First-principles data

1. tetradymite (Bi2Te2S) (R-3m): G0W0@HSE06 with spin-orbit coupling signed inversion gap at the G0W0 level (negative when bands are inverted) 0.08 eV, classification margin from one-shot GW 0.08 eV, persistent inversion energy in the single-shot GW approximation 0.08 eV
2. chalcopyrite CdGeAs2: G0W0@HSE06 with spin-orbit coupling signed inversion gap at the G0W0 level (negative when bands are inverted) 0.56 eV, classification margin from one-shot GW 0.56 eV, persistent inversion energy in the single-shot GW approximation 0.56 eV
3. tetragonal As4 Cd2 Si1 Sn1 (I-4, tetragonal): G0W0@HSE06 with spin-orbit coupling signed inversion gap at the G0W0 level (negative when bands are inverted) 1.01 eV, classification margin from one-shot GW 1.01 eV
4. Ba2Ge (Pnma): G0W0@HSE06 with spin-orbit coupling signed inversion gap at the G0W0 level (negative when bands are inverted) 0.47 eV, classification margin from one-shot GW 0.47 eV
5. tetragonal As4 Ge1 Hg2 Si1 (I-4, tetragonal): G0W0@HSE06 with spin-orbit coupling signed inversion gap at the G0W0 level (negative when bands are inverted) -0.01 eV, classification margin from one-shot GW 0.01 eV, persistent inversion energy in the single-shot GW approximation -0.01 eV
6. rhombohedral Ge1 In1 Se1 (R-3m, rhombohedral): G0W0@HSE06 with spin-orbit coupling signed inversion gap at the G0W0 level (negative when bands are inverted) 1.00 eV, classification margin from one-shot GW 1.00 eV, persistent inversion energy in the single-shot GW approximation 1.00 eV
7. tetragonal PbO2 (lead oxide) (P42/nmc, tetragonal): G0W0@HSE06 with spin-orbit coupling signed inversion gap at the G0W0 level (negative when bands are inverted) 0.92 eV, classification margin from one-shot GW 0.92 eV, persistent inversion energy in the single-shot GW approximation 0.92 eV
8. rhombohedral TlBiSe2 (thallium bismuth selenide) (R-3m, rhombohedral): G0W0@HSE06 with spin-orbit coupling signed inversion gap at the G0W0 level (negative when bands are inverted) 0.08 eV, classification margin from one-shot GW 0.08 eV